a-HfO2 with an OH site density of 6.7 sites/nm², reaction O-[C2H6ClSi]* + Hf(NMe2)4 → O-Hf(NMe2)3* + [C2H6ClSi]NMe2 (Hf(NMe2)4 = tetrakis(dimethylamido)hafnium) at a full inhibitor layer of dichlorodimethylsilane (bound by SiMe2Cl2 + H* → SiC2H6Cl* + HCl; 3.3 per nm²), cell footprint 1.19 nm² / r2SCAN+rVV10 (remark: an unconfirmed saddle; one patch of a glass that a learned potential made) / reacting Si-N distance at the transition state: 2.76 Å / reacting Hf-O distance at the transition state: 4.72 Å / reacting Si-O distance at the transition state: 1.65 Å / reacting Hf-N distance at the transition state: 2.12 Å
bare TiN(100), reaction LaCp3 → C15H14La* + H* (by C-H scission, on the surface's metal atoms; LaCp3 = tris(cyclopentadienyl)lanthanum) at a full inhibitor layer of aniline (bound by aniline → C6H6N* + ½ H2; 4.5 per nm²), 1.78 nm² cell, gas at 10 Pa / transition-state theory on r2SCAN+rVV10 (remark: not checked against measurements; other bonds change too; with estimated vibrations) / log10 of the back-reaction rate constant in s⁻¹ at 250 °C: 12.9 / log10 γ (γ = reaction probability per collision) at 250 °C: -24.8
a-SiO2 with an OH site density of 4.1 sites/nm², reaction O-[C10H23Si]* + HfCp(NMe2)3 → O-Hf(C5H5)(NMe2)2* + [C10H23Si]NMe2 (HfCp(NMe2)3 = (cyclopentadienyl)tris(dimethylamido)hafnium) at a full inhibitor layer of (dimethylamino)dimethyl(octyl)silane (bound by SiMe2(nOct)(NMe2) + H* → SiC10H23* + C2H7N; 2.8 per nm²), less one molecule per cell,, 1.45 nm² supercell, gas pressure 10 Pa / transition-state theory on HSE06-D3(BJ)//r2SCAN+rVV10 (remark: not checked against measurements; one patch of a glass that a learned potential made; the reference layer relaxed to a lower form; the slab has a lower form; with estimated vibrations) / common logarithm of the net per-site reaction rate in s⁻¹ at 150 °C, competition from other reactions ignored: -32.8 / common logarithm of the net per-site reaction rate in s⁻¹ at 250 °C, competition from other reactions ignored: -27.7 / common logarithm of the net per-site reaction rate in s⁻¹ at 350 °C, competition from other reactions ignored: -24.2
clean ruthenium (0001) surface, reaction RuO4 → RuO3* + O* at a full inhibitor layer of butanethiol (bound by BuSH → C4H9S* + ½ H2; 5.7 per nm²), 1.57 nm² supercell, gas pressure 10 Pa / transition-state theory on optB88-vdW//r2SCAN+rVV10 (remark: not checked against measurements; each molecule is taken to wait as the bound ion; from a constrained structure, not a true saddle; the adsorbed precursor is ionized, so this holds only at about one per cell; the inhibitors move aside, over an unknown barrier; the rate leaves out the wait in a deeper state, so may be far too fast; the top may be a constrained point on the way into the layer; with estimated vibrations) / Arrhenius activation energy of the reaction from the adsorbed state at 250 °C: 1.39 eV